According to rev-vdW-DF2//r2SCAN+rVV10, the reaction O-H* + FeCp2 → O-Fe(C5H5)* + CpH (first ligand exchange) on α-cristobalite SiO2(101) terminated by 4.9 non-geminal single silanol groups per nm² (1.63 nm² slab cell) (remark: r2SCAN+rVV10 missed its lab check on barriers; a higher saddle may lie on the way; a spin crossing wasn't calculated; a structure isn't fully relaxed; its electronic state is in doubt; the path was followed in a higher electronic state) has an activation barrier (from the adsorbed state) of 2.53 eV, a transition-state energy (relative to the separated reactants) of 1.91 eV, a reverse barrier (from the adsorbed products) of 0.88 eV and an overall barrier (largest rise from any state to a later one, desorption included) of 2.68 eV. At the HSE06-D3(BJ)//r2SCAN+rVV10 with a ωB97M-V cluster correction level, the etch step (*Ge)SiBr3 + H2O(g) → *GeH + SiBr3(OH)(g) (H2O breaking the last Si-Ge back bond) on H-terminated Ge(111) (one H per surface Ge atom) (periodic slab with a lateral area of 1.25 nm²) (remark: r2SCAN+rVV10 missed its lab check on barriers) shows an activation barrier (from the adsorbed state) of 1.86 eV, a transition-state energy (relative to the separated reactants) of 1.66 eV, a reverse barrier (from the adsorbed products) of 2.30 eV and an overall barrier (largest rise from any state to a later one, desorption included) of 1.86 eV. At the HSE06-D3(BJ)//r2SCAN+rVV10 level, the reaction SnH4(g) → SnH3* + H* (dissociative adsorption) at the two atoms of one dimer (bare Si and bare Si) on clean Si(001)-2×1 (2.36 nm² cell) (remark: r2SCAN+rVV10 missed its lab check on barriers; a barrierless path may exist) shows an activation barrier (from the adsorbed state) of 0.10 eV and an overall barrier (largest rise from any state to a later one) of 0.10 eV. At the rev-vdW-DF2//r2SCAN+rVV10 level, the reaction N-H* + P(NMe2)3 → N-P(NMe2)2* + HNMe2 (first ligand exchange) on β-Si3N4(0001) surface with 6.0 NH2/nm² and 6.0 NH/nm² (periodic cell with a 1.50 nm² cross section) (remark: r2SCAN+rVV10 missed its lab check on barriers) shows an activation barrier (from the adsorbed state) of 1.76 eV, a transition-state energy (relative to the separated reactants) of 1.18 eV, a reverse barrier (from the adsorbed products) of 1.97 eV and an overall barrier (largest rise from any state to a later one, desorption included) of 1.76 eV. At the HSE06-D3(BJ)//r2SCAN+rVV10 level, the reaction O-GaCl2* + H2O → O-GaCl(OH)* + HCl (co-reactant's ligand exchange; following O-H* + GaCl3 → O-GaCl2* + HCl; the grafted Ga is bonded to one O and two OH of the surface) on hydroxylated β-Ga2O3(010), with 5.8 terminal OH and 5.8 bridging OH per nm² (1.37 nm² cell) (remark: r2SCAN+rVV10 missed its lab check on barriers; the barrier may be largely the molecule's release from another site; the saddle may be that of another motion) shows an activation barrier (from the adsorbed state) of 1.25 eV, a transition-state energy (relative to the separated reactants) of 0.46 eV and a reverse barrier (from the adsorbed products) of 0.56 eV.